First-principles data

r²SCAN predicts that a neutral oxygen vacancy defect in SrIrTeO6 in P312 has a change of the net moment by a vacancy of 0.00 μB.
HSE predicts that Pb7Ni8ZrI8O48 in C2 (remark: the magnetic order is undecided) has a net magnetic moment of 0.00 μB per atom.
r2SCAN+rVV10 predicts that NbS5 in Cmcm has a formation energy of -0.51 eV per atom.
r²SCAN predicts that Mg3MoO6 in R-3 has a calculated least direct gap of 2.91 eV.
HSE gives BaAlGeH in P3m1 a calculated least direct gap of 1.64 eV and a calculated band gap with spin-orbit coupling of 1.15 eV.
r²SCAN predicts that Hf2Zr3N4 in C2/m has a density of 9.59 g/cm³, an energy above competing phases of 30 meV/atom, a cohesive energy of 7.20 eV/atom and a states at Fermi level of 0.44 per eV per atom.
r2SCAN+rVV10 gives a neutral Te vacancy in BiAlTeCl4 in I-4 (Te-rich) a formation energy of 1.32 eV.
r2SCAN+rVV10 predicts that Dy6Co2Sn in Immm has a volume of 24.5 Å³ per atom.